Simulation summary

RPBE-D3(0) on r²SCAN+rVV10 geometries gives one H atom on free-standing bicrystalline graphene with a 21.8° misorientation (pentagon-heptagon tilt boundary) (remark: r2SCAN+rVV10 missed the one such barrier measured; bonds of the sheet break open; the atom probably desorbs more easily than it passes; partly strain, at r2SCAN+rVV10's lattice constant) a permeation barrier across the sheet relative to the landing site of 2.91 eV.
rev-vdW-DF2 on r²SCAN+rVV10 geometries predicts that single Cd atom on freestanding 1H-MoSe2 monolayer with one Se vacancy in the top Se layer (remark: not checked against measurements) has a penetration barrier from above, relative to the landing site of 4.84 eV and an energy barrier for penetration through the sheet from below, measured from the landing site of 4.62 eV.
HSE06+rVV10 on r²SCAN+rVV10 geometries gives Co adatom on free-standing single-layer 1T-PtSe2 with a V_Pt monovacancy (remark: not checked against measurements; the top is a crossing of two electronic states; a trap on the path costs more to leave; from below, a trap on the path costs more to leave; leaving the opening costs more; this method shows no barrier at that structure) a penetration barrier from above, relative to the landing site of -0.04 eV.
r²SCAN+rVV10 predicts that lone calcium adatom on suspended monolayer 1H-WSe2 with one W vacancy and its entire first Se coordination shell of six atoms also vacant (remark: not checked against measurements; the empty opening is metastable; leaving the opening costs more) has a through-sheet diffusion barrier from where the atom lands of 0.12 eV.
HSE06+rVV10 on r²SCAN+rVV10 geometries predicts that isolated Re atom on substrate-free 1H-MoTe2 single layer with a through-thickness Te divacancy, one Te atom missing from each face at the same lateral site (remark: not checked against measurements; the path didn't fully converge; may not be converged; leaving the opening costs more) has a through-sheet diffusion barrier from where the atom lands of 0.53 eV.
rev-vdW-DF2 on r²SCAN+rVV10 geometries gives one F atom on free-standing graphene with a four-atom hole (one C and its three neighbours) whose 6 rim atoms each carry one H (remark: r2SCAN+rVV10 missed the one such barrier measured; only between two bound sites, not for getting free; leaving the opening costs more; partly strain, at r2SCAN+rVV10's lattice constant) a permeation barrier across the sheet relative to the landing site of 0.68 eV and a penetration barrier relative to the lowest-energy binding site of 0.85 eV.
HSE06+rVV10 on r²SCAN+rVV10 geometries gives lone zinc adatom on suspended monolayer 1H-MoSe2 with one oxygen dopant replacing an Se atom of the upper face (remark: not checked against measurements) a penetration barrier from above, relative to the landing site of 3.27 eV and an energy barrier for penetration through the sheet from below, measured from the landing site of 3.05 eV.
rev-vdW-DF2 on r²SCAN+rVV10 geometries gives one In atom adsorbed on 2% biaxially tensile-strained free-standing pristine monolayer h-BN (remark: not checked against measurements) a through-sheet diffusion barrier from where the atom lands of 8.89 eV.
HSE06+rVV10 on r²SCAN+rVV10 geometries predicts that isolated Sr atom on defective free-standing ML GaSe (one V_Se, upper face) (remark: not checked against measurements; from below, a trap on the path costs more to leave) has a penetration barrier from above, relative to the landing site of 1.53 eV and an energy barrier for penetration through the sheet from below, measured from the landing site of 1.25 eV.
HSE06+rVV10 on r²SCAN+rVV10 geometries gives isolated Cd atom on a suspended pristine 1T-HfS2 monolayer (remark: not checked against measurements; may not be converged) a through-sheet diffusion barrier from where the atom lands of 5.03 eV.
r²SCAN+rVV10 predicts that one Ta atom on a suspended 1H-MoS2 monolayer having a single upper-face S vacancy, with 6% biaxial tensile strain (remark: not checked against measurements) has a penetration barrier from above, relative to the landing site of 1.29 eV and an energy barrier for penetration through the sheet from below, measured from the landing site of 1.29 eV.
r²SCAN+rVV10 gives one Zr atom on free-standing monolayer 1H-MoS2 with O in place of both S atoms of one column (remark: not checked against measurements; assumes that the spin changes freely) a through-sheet diffusion barrier from where the atom lands of 2.58 eV.
r²SCAN+rVV10 gives a single C atom on a freestanding 1H-MoS2 monolayer with one S vacancy in the top surface (remark: r2SCAN+rVV10 missed the one such barrier measured; bonds of the sheet break open; new bonds form within the sheet; a lower site may be missing; only between two bound sites, not for getting free) a barrier to pass through the sheet from where it lands, from above of 4.42 eV and a penetration barrier from the landing site, approaching from below of 0.83 eV.
r²SCAN+rVV10 gives isolated Zr atom on a suspended pristine 1T-PtS2 monolayer (remark: not checked against measurements; may not be converged; a trap on the path costs more to leave) a through-sheet diffusion barrier from where the atom lands of 0.45 eV.
RPBE on r²SCAN+rVV10 geometries predicts that one Cd atom on free-standing monolayer 1T-PtS2 with one S vacancy in the upper face (remark: not checked against measurements; assumes that the spin changes freely) has a penetration barrier from above, relative to the landing site of 2.02 eV and an energy barrier for penetration through the sheet from below, measured from the landing site of 1.86 eV.
rev-vdW-DF2 on r²SCAN+rVV10 geometries predicts that lone strontium adatom on suspended monolayer 1H-MoSe2 with one Mo and three of its coordinating Se atoms missing, cut from the upper surface (remark: not checked against measurements; leaving the opening costs more) has a penetration barrier from above, relative to the landing site of 1.28 eV, an energy barrier for penetration through the sheet from below, measured from the landing site of 1.29 eV and a permeation barrier across the sheet, referenced to the lowest-energy site of 1.57 eV.